Formula  Space group  System  Functional  Remark  Result  experiment
rock-salt TaC  -  -  r2SCAN  -  mean surface energy of the equilibrium shape 1.68 J/m²; share of the equilibrium shape on its main form of face 100 %; flatness of the equilibrium shape 1; elongation of the equilibrium shape 1; formation energy of a 5 nm particle -0.514 eV per atom  TaC (phase not stated): mean surface energy 1.29 J/m² (1373 K)
YPd4Cu6Au2  Cm  (100) surface  RPBE  -  adsorption energy of O by RPBE 0.31 eV; adsorption energy of CO by RPBE -1.10 eV; adsorption energy of O less that of CO by RPBE 1.40 eV  -
Ti2Co2GeTe  I-42d  -  HSE06  -  bulk modulus in HSE06 168 GPa; shear modulus in HSE06 95 GPa; Young's modulus in HSE06 239 GPa  -
rhombohedral SrHfB2O6  R-3  -  HSE06, of the electrons alone, at long wavelengths  -  birefringence 0.121; refractive index 1.732  -
orthorhombic Pa2BaO6  Pnma  -  r2SCAN  -  net magnetic moment 0.00 μB per atom  -
tetragonal Cu2Pd3  P4/mmm  -  r2SCAN  the magnetic order is undecided  largest atomic moment 0.19 μB; magnetisation 0.05 T; size of the spin polarisation at Fermi level 33 %; lead of parallel spins over the best other order 0.0 meV per magnetic atom  -
orthorhombic In2Pt2Sc  Pmmn  (101) face  r2SCAN  -  work function 4.20 eV  -
triclinic Mo2CrNi3O12  P-1  -  r2SCAN+D4  -  formation energy -1.80 eV per atom  -
trigonal ZrHf2Se6  P-31m  -  r2SCAN+D4  -  net magnetic moment 0.00 μB per atom  -
monoclinic Ba24LiSb6I29  Cm  -  r2SCAN  -  net magnetic moment 0.00 μB per atom  -
triclinic TlGa5O6H6F12  P-1  (010) face  r2SCAN  -  surface energy 0.62 J/m²  -
orthorhombic Sc4Cs2O7  Cmc21  -  r2SCAN+rVV10  -  density 4.65 g/cm³; energy above competing phases 11 meV/atom; cohesive energy 6.28 eV/atom  -
FeSi  Pm-3m  (110) surface, no spin  PBEsol  -  work function 5.03 eV  -
trigonal Be3Pt2Ni  P-3m1  -  r2SCAN  -  volume 10.5 Å³ per atom  -
monoclinic WNb2Ti3O14  C2/m  -  r2SCAN+rVV10  -  shear modulus 55 GPa; Young's modulus 144 GPa  -
K2NiF4-type Ca2SiO4  I4/mmm  -  DD-r2SCANH  -  theoretical band gap 7.60 eV  -